* 2H-molybdenum diselenide, Mg_i defect, under the most favourable growth conditions for the dopant, Δμ_Mg = -1.81 eV relative to the elemental phase: r2SCAN+rVV10 with HSE06 band edges (remark: a lower state may be missing; not checked against measurements) formation energy E_f of the defect with charge +2 for a Fermi level at the top of the valence band 0.63 eV, formation energy E_f of the defect with charge +1 for a Fermi level at the top of the valence band 1.75 eV, formation energy E_f of the defect with charge 0 for a Fermi level at the top of the valence band 3.06 eV, formation energy (EF = Eg/2) 2.02 eV
* otherwise clean Si(001)-2×1, strained by +3.0% in its plane, reaction SiH2Cl* → SiH2* + Cl* (decomposition of an adsorbed fragment; the group's Cl moves to a surface Si atom that is three or more bonds from its site, and its Si atom bonds to a surface Si atom that is two bonds from its site) at the two atoms of one dimer (Si-SiH2Cl and Si-Cl), 2.51 nm² cell: r2SCAN+rVV10 (remark: a bare dimer is flat rather than buckled in some state; on this stretched face a flat dimer may be lower; the path was followed in a higher electronic state) new Cl-Si bond length in the product 2.08 angstrom, d(Si-Si) of the new bond, product 2.42 angstrom
* CO2 at the β-Si3N4(0001) surface with F and NH densities of 6.0 and 6.0 per nm², non-dissociative adsorption, θ = 0.67 nm⁻²: ωB97M-V//r2SCAN+rVV10 (remark: not checked against measurements) binding energy to the surface (negative if bound) -0.25 eV
* amorphous Ga-Zn oxide (Ga:Zn = 1:5), Zn atom (with a share of the trapped electrons; neighbours O at 1.94 and 2.00 Å; nearest metal Zn at 2.43 Å; 2.22 Å from the defect) at an O vacancy holding one H (charge -1; as H on metal; the missing O was bonded to 4 Zn; nearest metals Zn at 1.7 Å, Zn at 2.1 Å, Zn at 2.2 Å, Zn at 2.7 Å and Ga at 3.1 Å): r²SCAN (remark: a learned potential made the glass; it may ionize in a larger cell; metals trap two of the electrons, and in HSE06 such forms are almost never as stable as charge +1) s-electron gain inside the atomic sphere vs. the same atom with no defect 0.07